[rev-vdW-DF2] Au8Ga2Sb in C2/m: near-Fermi-level density of states (DOS, window half-width ≈ 0.4 eV) = 0.294 states/eV per atom
[r²SCAN+rVV10] Zr3Se2Te4 in P-3m1, neutral Zr vacancy (next to 6 Te), 36-atom simulation cell: near-Fermi-level density of states (DOS, window half-width ≈ 0.4 eV) = 0.352 states/eV per atom
[HSE06 hybrid DFT] VZn3Ga3 in R-3m, neutral Zn-on-vanadium antisite, 28-atom simulation cell: near-Fermi-level density of states (DOS, window half-width ≈ 0.4 eV) = 0.230 states/eV per atom
[DFT (PBEsol)] Sr3PdGa3 in P-1: near-Fermi-level density of states (DOS, window half-width ≈ 0.4 eV) = 0.724 states/eV per atom
[rVV10] MoVSn2S8 in P3m1, Br on the S site (site 2 of 8), substitution level 1/32: near-Fermi-level density of states (DOS, window half-width ≈ 0.4 eV) = 0.281 states/eV per atom, total spin moment ms of the cell = 3.737 μB, max. atomic spin moment ms = 0.967 μB
[r²SCAN+D3(BJ)] Nb2MoVS8 in Pmm2: near-Fermi-level density of states (DOS, window half-width ≈ 0.4 eV) = 0.353 states/eV per atom, spin polarization near EF = -17.90 %, max. atomic spin moment ms = 1.227 μB
[HSE06 hybrid DFT] Y3NiAl3 in P-1, Au on the Ni site, substitution level 1/4 (remark: doubtful: the average over energy may be far from the value at the Fermi level itself, and can even change the other way): near-Fermi-level density of states (DOS, window half-width ≈ 0.4 eV) = 0.587 states/eV per atom
[BEEF-vdW] Sr2Cu3Al6 in P31m, neutral N interstitial, 33-atom cell: near-Fermi-level density of states (DOS, window half-width ≈ 0.4 eV) = 0.428 states/eV per atom
[HSE06 hybrid DFT] Au3Ag2Sn2 in C2/m: near-Fermi-level density of states (DOS, window half-width ≈ 0.4 eV) = 0.264 states/eV per atom
[MS-B86bl] VGa2Al8 in P-1: near-Fermi-level density of states (DOS, window half-width ≈ 0.4 eV) = 0.419 states/eV per atom
[r2SCAN meta-GGA] Y2CoZn in Fm-3m, Cu on the Co site, substitution level 1/8: near-Fermi-level density of states (DOS, window half-width ≈ 0.4 eV) = 0.663 states/eV per atom
[MVS] Mo3PtSe3STe4 in Cm: near-Fermi-level density of states (DOS, window half-width ≈ 0.4 eV) = 0.296 states/eV per atom
[DFT (PBEsol)] CrFe2Rh3 in Cmmm (remark: doubtful): near-Fermi-level density of states (DOS, window half-width ≈ 0.4 eV) = 1.108 states/eV per atom, spin polarization near EF = -12.33 %, isotropic shear modulus μ (Hill approximation) = 121.1 GPa, VRH-averaged elastic modulus E = 305.8 GPa, max. atomic spin moment ms = 2.666 μB, ν_VRH = 0.263
[SCAN] PdNiGe in P4/nmm, Ag on the Ge site, substitution level 1/8: near-Fermi-level density of states (DOS, window half-width ≈ 0.4 eV) = 0.341 states/eV per atom
[LAK] NbW3 in Fm-3m, neutral Nb-on-W antisite (next to 4 Nb and 4 W), 32-atom simulation cell: near-Fermi-level density of states (DOS, window half-width ≈ 0.4 eV) = 0.401 states/eV per atom
[r²SCAN+SOC] La5Ir2Sn in Fmmm, neutral La vacancy (3-fold site), 32-atom cell: near-Fermi-level density of states (DOS, window half-width ≈ 0.4 eV) = 0.857 states/eV per atom